DFT results

Compound  System  Theory  Remark  Reaction energy of the ligand's uptake [eV]
m-HfO2(-111) fluorinated to 18.3 F per nm²  reaction Hf(NMe2)2* + F* + Ga(NMe2)3(g) → Hf(NMe2)3* + GaF(NMe2)2(g) at a top Hf atom (originally bonded to 6 F; already out on the surface, 6.3 Å from its lattice site), after surface restructuring, in a cell of 1.31 nm²  r2SCAN+rVV10  not checked against measurements; includes a rearrangement of the surface; the last uptake includes an O atom's return to its site; the surface has many rebuilt forms, and lower ones may exist; the surface is metastable, as it has a lower form  0.72
(01-12) surface of α-AlF3 at its hexacoordinate site  reaction Al* + F* + Ga(NMe2)3(g) → Al(NMe2)* + GaF(NMe2)2(g) at a top Al atom (originally bonded to 6 F), 1.92 nm² supercell  ωB97M-V//r2SCAN+rVV10  not checked against measurements  0.43